DFT results

With r2SCAN meta-GGA, we obtain for tetragonal ordered Mg0.5Cd0.5SiP2 (space group I-4) an electron effective mass m* of 0.40 m0.
With DFT (PBEsol), we obtain for monoclinic RbO2F2 (space group C2/m) a formation energy of -1.1 eV atom⁻¹.